With LAK on r2SCAN geometries, we obtain for a metal with a share of the trapped electrons at an O vacancy holding one H (charge -1; with two electrons trapped on metals) in non-crystalline InGaZnO4 (remark: such values missed their lab check; a learned potential made the glass; some sites may ionize in a larger cell; some sites aren't minima in HSE06; some sites include a lasting rearrangement of the glass; most sites are probably less stable than at charge +1) a gallium-71 quadrupolar coupling magnitude C_Q averaged across 25 sites where the atom is gallium of 21.6 MHz, a magnitude of the weakest ⁷¹Ga NMR quadrupolar coupling C_Q among 25 such Ga sites of 10.9 MHz, a maximum absolute ⁷¹Ga quadrupolar coupling constant C_Q among 25 sites where that atom is Ga of 41.9 MHz and a ⁷¹Ga NMR C_Q magnitude spread (1σ, 25 sites where that atom is Ga) of 7.6 MHz.

Calculations on Te(tBu)2 adsorbed on α-cristobalite SiO2(101) with 4.9 single silanols per nm² (molecular adsorption, coverage 0.61 nm⁻²) with r2SCAN+rVV10 (remark: this method missed its lab check) yield an adsorption energy, negative when adsorption is favourable of -0.83 eV.

Calculations on the reaction RuO4 → RuO3* + O* at a full inhibitor layer of 2,2,6,6-tetramethyl-3,5-heptanedione (enol) (bound by Hthd → C11H19O2* + ½ H2; 1.9 per nm²) on bare Ru(0001) (1.57 nm² cell, gas at 10 Pa) with transition-state theory on rev-vdW-DF2//r2SCAN+rVV10 (remark: not checked against measurements; from a constrained structure, not a true saddle; the inhibitors move aside, over an unknown barrier; the top may be a constrained point on the way into the layer; with estimated vibrations) yield a log10 of the probability of reaction per gas-surface collision at 250 °C of -0.1.

With harmonic transition-state theory on rev-vdW-DF2, we obtain for loss of one F atom from adsorbed SiCl3F to the surface, forming SiCl3* and F*, on Si-terminated NbSi2(10-12) (remark: this method missed its lab check on barriers; the saddle is mainly another motion than the bond's breaking) a log10 of the rate constant of the forward reaction in s⁻¹ at 200 °C of 5.6, a log10 of the rate constant of the forward reaction in s⁻¹ at 300 °C of 6.7, a log10 of the rate constant of the forward reaction in s⁻¹ at 400 °C of 7.5, a 300 °C reverse rate constant per site at unit coverages, log10(k/s⁻¹) of 2.2 and a log10 of the reactive sticking coefficient at 300 °C of -6.4.

With r2SCAN, we obtain for a P substitutional on O in m-HfO2 (charge -1, at a 3-fold site of O, C1 symmetry, atom: the defect's P, with 4 Hf and 7 O as neighbours) a maximum eigenvalue of the atom's 3×3 on-site Hessian block (all other atoms frozen) of 31.9 eV/Å², an intermediate principal value of the onsite force-constant tensor Φii (all other atoms clamped) of 12.1 eV/Å² and a self-force constant along the softest principal axis with the rest of the lattice frozen of 9.25 eV/Å².